As2 La2 O2 Pd1 Zn1 (P-4m2), +1.6% isotropic strain within the (110) plane | DFT-PBEsol | mean atomic volume: 18 Å³ per atom